DFT results

tetragonal HfNi in P4/nmm by r2SCAN → volume 16.0 Å^3/atom
CdZnO2 in P-4m2 by PBEsol → formation enthalpy -1.21 eV per atom
orthorhombic Rb2LiBi in Cmcm by r²SCAN+SOC (remark: doubtful) → directionally averaged hole effective mass (harmonic mean) 1.729 m0
tetragonal LaYO2Te in I4mm by r2SCAN (remark: without LO-TO splitting) → top zone-centre optical mode 464 1/cm
rhombohedral RbBa2O6At in R-3 by r²SCAN+D3(BJ)-ATM → me* 0.76 m0
rhombohedral Fe2BiNbO6 in R3 by rVV10 (remark: without LO-TO splitting) → top zone-centre optical mode 622 1/cm
wurtzite GaN in P6_3mc, shear strain of +3% between the [0001] and [1-100] directions by PET-OMAD-S (machine-learned potential) → energy difference ΔE with respect to the unstrained lattice 2.832 meV/atom, shear stress 2.616 GPa
tetragonal MgIn3 in I4/mmm by AM05 → average DOS within approximately ±0.2 eV of the Fermi level 0.399 states/eV per atom, average electron speed at the Fermi level 12.30 10⁵ m/s